When a pair made of Li replacing Al and Mg replacing Al in wurtzite AlN (P6_3mc) (charge 0, spin 3/2, about Cs symmetry, nucleus: Al with 4 N at 1.87 to 1.89 Å, 5.0 Å from the atom with the most spin, mean of 2 alike) is calculated with r2SCAN on HSE06 geometries, the ²⁷Al CQ is 3.19 MHz and the integrated spin magnetization in the atom's Voronoi volume is -0.004 electrons.